* cubic SiGe (110) with a delafossite PtCoO2 (0001) overlayer, fit 2: r²SCAN+rVV10 (remark: this method failed a lab check: work of separation) interfacial work of separation 5.06 J m⁻²
* P-3m1 Tm2O2S(0001) on Fm-3m Ar(111): r²SCAN+rVV10 interfacial work of separation 0.173 J m⁻², shortest nearest-neighbour distance across the interface 3.75 Å, potential step due to the interface dipole 0.169 eV
* monoclinic Bi2Se3O10 (110) with a hexagonal Nb4AlC3 (0001) overlayer: r²SCAN+rVV10 (remark: this method failed a lab check: work of separation) interfacial work of separation 2.63 J m⁻²
* rhombohedral LaCuO2 (01-12) with an orthorhombic PtGe2 (010) overlayer: r²SCAN+rVV10 (remark: this method failed a lab check: work of separation) interfacial work of separation 0.937 J m⁻²
* rhombohedral KPrS2 (10-14) with an orthorhombic MoO3 (100) overlayer: r²SCAN+rVV10 interfacial work of separation 0.463 J m⁻², shortest nearest-neighbour distance across the interface 2.55 Å, potential step due to the interface dipole 1.57 eV
* tetragonal CuGaS2 (110) with a half-Heusler TmNiSb (110) overlayer: r²SCAN+rVV10 interfacial work of separation 1.44 J m⁻², shortest nearest-neighbour distance across the interface 2.26 Å, potential step due to the interface dipole -1.26 eV
* tetragonal Hf3Si2 (100) with a fcc Cu (100) overlayer: r²SCAN+rVV10 interfacial work of separation 3.58 J m⁻², shortest nearest-neighbour distance across the interface 2.37 Å, work function of Cu minus that of Hf3Si2 0.467 eV
* tetragonal Cu2ZnGeS4 (103) with a hexagonal Mg (10-10) overlayer, fit 3: r²SCAN+rVV10 (remark: this method failed a lab check: work of separation) interfacial work of separation 1.35 J m⁻²
* tetragonal Ta2B (001) with a hexagonal Cr2AlC (0001) overlayer: r²SCAN+rVV10 interfacial work of separation 5.69 J m⁻², shortest nearest-neighbour distance across the interface 1.90 Å, work function of Cr2AlC minus that of Ta2B -0.472 eV
* trigonal BaZnO2 (0001) with a fcc Al (111) overlayer, fit 2: r²SCAN+rVV10 (remark: this method failed a lab check: work of separation) interfacial work of separation 2.06 J m⁻²
* orthorhombic InGaN2 (010) [wurtzite (10-10)] with a hexagonal BN (0001) overlayer: r²SCAN+rVV10 interfacial work of separation 0.546 J m⁻², shortest nearest-neighbour distance across the interface 1.69 Å, potential step due to the interface dipole 0.00107 eV
* hexagonal Ru (0001) with a C49 ZrSi2 (021) overlayer: r²SCAN+rVV10 interfacial work of separation 4.43 J m⁻², shortest nearest-neighbour distance across the interface 2.25 Å, work function of ZrSi2 minus that of Ru -0.328 eV